Within r2SCAN, V4CuNi3 (Fmm2) (remark: doubtful: the cells may be in different spin or electronic states, so their differences needn't come from the stated change) is found to have an energy of mixing from VNi and VCu in the Pmma structure of 24.54 meV/atom.